DFT-PBE gives TaHfC2 (Cm) (-1% biaxial strain in the (001) plane) an average volume per atom of 11.6 Å^3/atom.

PBE+U gives V6Ca2BaO15 (P1) an average volume per atom of 12.4 Å^3/atom.